Calculated properties

Zr2Ir3Cd2 [R-3m], +2.4% uniaxial strain along [1-100] by HSEsol => volume 18.4 Å³/atom